First-principles data

r2SCAN ΔSCF on r2SCAN+rVV10 geometries run on bare anatase TiO2(101), surface Ti atom (bonded to 5 O, and to O of the adsorbate; 0.7 Å below the adsorbate-free surface's top heavy atom; one of 2 alike) beside reacted hexafluoroacetylacetone (enol) (split into C5HF6O2 (on Ti) and H (on O)), coverage 0.86 per nm² (remark: its lab check passed, but had no case like this; other products may be lower; less sure for a transition metal in a compound) finished: initial-state Ti 2p3/2 chemical shift referenced to the substrate signal = -0.10 eV
r2SCAN ΔSCF on r2SCAN+rVV10 geometries run on hydroxylated m-HfO2(-111) with terminal and bridging OH coverages of 2.3 and 2.3 nm⁻², Ti atom (bonded to 4 Cl, and to O of the surface) of intact adsorbed TiCl4, adsorption density 0.76 nm⁻² (remark: not checked against measurements; a bond of the surface opens; less sure for a transition metal in a compound) finished: Ti 2p3/2 BE shift, initial-state part (reference: Ti bonded to 4 Cl in gas-phase TiCl4) = -0.42 eV
r2SCAN ΔSCF on r2SCAN+rVV10 geometries run on bare alpha-Al2O3 (0001), Ti atom (bonded to 4 Cl, and to 3 O of the surface) of intact adsorbed TiCl4, adsorption density 0.73 nm⁻² (remark: not checked against measurements; partly dissociated, with a bond stretched by over 18%; less sure for a transition metal in a compound) finished: Ti 2p3/2 BE shift, initial-state part (reference: Ti bonded to 4 Cl in gas-phase TiCl4) = 0.31 eV
r2SCAN ΔSCF on r2SCAN+rVV10 geometries run on pristine p(2×2)-reconstructed Si(100) with buckled dimers, Ti atom (bonded to 4 O, and to 2 Si of the surface) of intact adsorbed Ti(OMe)4, adsorption density 0.85 nm⁻² (remark: not checked against measurements; less sure for a transition metal in a compound) finished: initial-state part of the Ti 2p3/2 shift (relative to Ti bonded to 4 O in gaseous Ti(OMe)4) = 2.42 eV